Computed values

We ran HISS on the (110) surface of Fe4ZnGa (C2/m) (3.5 Å film) and found that its electronic DOS in a window of about ±0.2 eV centered on the Fermi energy is 0.294 states/eV per atom and its degree of spin polarisation around EF is 29.43 %.
We ran HSE03 on a (001)-oriented surface of Ni2Al5 (#15) (6.6 Å film) (remark: doubtful: it includes the strain energy of another functional's geometry) and found that its γ_surf is 1.56 J/m².
We ran PBEsol on a Mn-on-Co substitution in RuCoCu2 (#123) (1 in 9) and found that its substitutional energy is -0.29 eV.
When Hf3Cu4Si2 (#189) is calculated with HSE03, the electronic DOS in a window of about ±0.4 eV centered on the Fermi energy is 0.273 states/eV per atom.
We ran PET-OMat-S (machine-learned potential) on MgGaAlS3Te (P1) and found that its incompressibility is 36 GPa.
When a Sb-on-Se substitution in SnZnSeTe (#8) (1 in 9) is calculated with r2SCAN+rVV10, the substitutional energy is 1.64 eV.
We ran PBEsol on neutral interstitial C in Ta2W3C5 (#187) (40-atom cell) and found that its electronic DOS in a window of about ±0.4 eV centered on the Fermi energy is 0.319 states/eV per atom.
We ran r2SCAN+SOC on a neutral Pd-on-As antisite in La2PdZnAs2O2 (#115) (32-atom cell) and found that its electronic DOS in a window of about ±0.4 eV centered on the Fermi energy is 0.357 states/eV per atom.
We ran HSE06 on a Sm-on-Gd substitution (9-fold site) in X1-Gd2SiO5 (1 in 8) (remark: doubtful) and found that its calculated maximum gap around the Fermi energy is 4.130 eV. When undoped Gd2SiO5 (monoclinic, P21/c) is measured, the band gap is 5.95 eV (single crystal).
We ran r²SCAN on HfGe (#225) and found that its electronic DOS in a window of about ±0.4 eV centered on the Fermi energy is 0.227 states/eV per atom.
We ran r2SCAN+rVV10 on a Co-on-Ti substitution in TiS3 (#11) (1 in 8) and found that its a-axis length is 4.949 angstrom, its unit-cell edge length b is 3.430 angstrom, its lattice parameter c is 8.889 angstrom, its mean dopant-site bond length (CN = 8) is 2.593 angstrom and its per-atom volume change ΔV/V0 is 0.715 %.
We ran PBEsol on NbPtGe (#11) and found that its E_f is -0.58 eV/atom.
We ran mTASK on a nanosheet of HfS2 (#166) (1 layer) and found that its ionization energy is 6.82 eV.
We ran MEAM (force field) on Mn2FeNi (#119) and found that its G_Hill is 49.88 GPa, its Young's modulus (Voigt–Reuss–Hill average) is 135.0 GPa, its C11 is 195.8 GPa, its C12 is 135.6 GPa, its C13 is 129.8 GPa and its C33 is 193.3 GPa.
We ran PBEsol on a (110)-oriented surface of Pt5Al (#123) (7.9 Å film) and found that its γ_surf is 2.04 J/m².
We ran HISS+SOC on a (010)-oriented surface of InAlPSb (#9) (4.2 Å film) and found that its conduction band minimum below the vacuum level is 3.51 eV.
We ran PBEsol on a (001)-oriented surface of CeAgSi2 (#63) (4.1 Å film) and found that its electronic DOS in a window of about ±0.2 eV centered on the Fermi energy is 2.168 states/eV per atom, its degree of spin polarisation around EF is 68.08 % and its highest spin moment of any atom is 0.531 Bohr magnetons.
When a Sb-on-Sn substitution in Pd5SnP (#123) (1 in 4) is calculated with LDA (VWN), the electronic DOS in a window of about ±0.4 eV centered on the Fermi energy is 0.439 states/eV per atom.
We ran SevenNet-l3i5 (machine-learned potential) on the (110) surface of FeAsTe (P21/c) (8.2 Å film) and found that its γ_surf is 0.95 J/m².
When Mn3Fe3Ni4 (P4/mmm) is calculated with MEAM (force field), the lowest optical-branch frequency at the BZ center (negative for an imaginary mode) is 50.94 cm^-1.
We ran HSE06 on a Ga-on-In substitution (next to 3 As and 1 P) in CuPt-ordered In2PAs (#160) (1 in 14) and found that its calculated maximum gap around the Fermi energy is 0.868 eV and its calculated highest occupied to lowest unoccupied eigenvalue gap is 0.868 eV.
We ran B1WC on neutral interstitial N in Sc2InN3 (#47) (24-atom cell) and found that its calculated highest occupied to lowest unoccupied eigenvalue gap is 0.835 eV, its M_tot per cell is 1 Bohr magnetons and its highest spin moment of any atom is 0.248 Bohr magnetons.
We ran DD-r2SCANH on a neutral F vacancy (site 3 of 4) in KSb4F13 (I-4) (36-atom cell) and found that its calculated highest occupied to lowest unoccupied eigenvalue gap is 4.513 eV, its M_tot per cell is 1 Bohr magnetons and its highest spin moment of any atom is 0.145 Bohr magnetons.
When a neutral Ta monovacancy (next to 7 Al, 5 Ni and 2 Ta) in Ta2NbNi3Al6 (#8) (36-atom cell) is calculated with r²SCAN, the electronic DOS in a window of about ±0.4 eV centered on the Fermi energy is 0.600 states/eV per atom.
We ran r²SCAN on a (001)-oriented surface of CaAuZn2 (#63) (10.2 Å film) and found that its average nearest-neighbour interatomic distance is 2.671 angstrom, its film thickness (nucleus to nucleus) is 9.113 angstrom and its minimum interatomic distance is 2.511 angstrom.
We ran HSE06 on LiBeAs (P63mc) and found that its calculated bandgap energy is 1.94 eV.
We ran SCAN+rVV10 on a B-on-C substitution (next to 3 Ta and 3 Zr) in Zr2TaC2N (#156) (1 in 8) and found that its electronic DOS in a window of about ±0.4 eV centered on the Fermi energy is 0.246 states/eV per atom.
When Nb2Mo4IrRh (#6) is calculated with r²SCAN, the density ρ is 11.33 g/cm³, the average nearest-neighbour interatomic distance is 2.574 angstrom, the mean Ir–neighbor distance (12 nearest neighbors) is 2.808 angstrom and the mean Rh–neighbor distance (12 nearest neighbors) is 2.811 angstrom.
When Na2CaBr4 (#12) is calculated with PET-OMat-S (machine-learned potential), the incompressibility is 15 GPa.
When Zn substituting for Fe (site 2 of 5) in Fe5Co (P-3m1) (10% Zn) is calculated with WC (remark: doubtful: the cells may be in different spin or electronic states, so their differences needn't come from the stated change), the electronic DOS in a window of about ±0.4 eV centered on the Fermi energy is 1.460 states/eV per atom.
When ZrTiTa3Si4 (#4) is calculated with MACE-MPA-0 (machine-learned potential), the transverse sound velocity vt of the polycrystalline aggregate is 3.377 km s⁻¹ and the θD^el is 441.0 K.
We ran PET-OMat-S (machine-learned potential) on Fe7GaAl4 (#164) and found that its volume per atom is 12.3 Å³ per atom.